Within r2SCAN+rVV10, Ta(NtBu)(NEt2)3 adsorbed on bare bixbyite In2O3(111) (coverage 0.56 per nm², intact) is found to have a shortest bond from adsorbate N to surface In of 2.35 angstrom, a shortest bond from adsorbate Ta to surface O of 2.31 angstrom, a largest Δd(Ta-N) on adsorption of 0.179 angstrom, a largest Δd(C-N) on adsorption of 0.028 angstrom and a largest change in d(C–C) from the free to the adsorbed molecule of -0.015 angstrom.